| Formula | Case | Theory | Remark | Result |
|---|---|---|---|---|
| alpha-quartz O2Si | point defect Cr_Si | DFT-HSE06 | - | shortest Cr–O bond length, q = -2 1.96 Å; chromium displacement from the lattice site in the -2 charge state 0.18 Å |
| amorphous InGaZnO4 | O atom (bonded to 1 In and 2 Ga at 1.83 to 2.24 Å), defect-free, quenched sample 1 | LAK on r2SCAN geometries | such values missed their lab check; a learned potential made the glass | ¹⁷O quadrupolar coupling constant C_Q 5.16 MHz |
| Ru(CH2CHCHCH2)* on Ru(10-11) | - | RPBE//rev-vdW-DF2 | the same calculation in rev-vdW-DF2 missed its lab check | formation energy E_f with respect to solid ruthenium and gaseous CH4 and H2 4.41 eV |
| Al at the Σ27 (115)[1-10] symmetric tilt grain boundary in fcc Cu | one solute atom per 1.00 nm² | DFT-r2SCAN | not checked against measurements | solute segregation energy at the fracture surface, lowest-energy site of both surfaces, relative to a substitutional site in bulk Cu (negative means attraction to the surface) -0.18 eV |
| MoCl5 on O-precovered Mo(110) (half monolayer, threefold hollows, 2×1 periodicity) | coverage 0.89 × 10¹⁴ cm⁻², molecular state | rev-vdW-DF2 | partly dissociated, with a bond stretched by over 18%; at best metastable, as a reacted form is lower in r2SCAN+rVV10 | shortest bond length between an Cl atom of the adsorbate and an Mo atom of the surface 2.52 Å |
| monoclinic HfO2 | point defect Ca_Hf, net magnetization 0 μB (q = 0), 1 μB (q = -1), metastable geometry for q = -1 | DFT-r2SCAN | one charge is never the lowest (negative U); one vibration describes it poorly; from an extrapolated curve; such values missed their lab check | Huang–Rhys factor in charge state 0, starting from the geometry of charge state -1 60 |
| Si(111):H (one H per top Si atom) after 5.2 nm⁻² of the H is displaced by Br | removal of one surface atom as SiBr4(g), A = 1.15 nm² per surface cell | RPBE//r2SCAN+rVV10 | not checked against measurements; an upper bound | energy required for removal at the least strongly held site found, any ligands being taken from the surface 5.06 eV |